Simulation summary

HSE06 ΔSCF on r2SCAN+rVV10 geometries gives a W atom (in F4W; bonded to 4 F, and to 3 Ge of the surface) of the adsorbed product of the step WF5* → WF4* + F* (earlier: WF6 dissociates at its bond to F) on bare Ge(100), with buckled dimers (p(2×2)) (coverage 0.78 per nm²) (remark: its lab check passed, but had no case like this; its calibration, in a metal, may not carry over; the product may have lower forms; less sure, as electrons probably drifted into a level that the hole pulls down; less sure for a transition metal in a compound) a BE(W 4f7/2) relative to E_vac of the surface prior to adsorption (single-line experimental calibration) of 39.04 eV.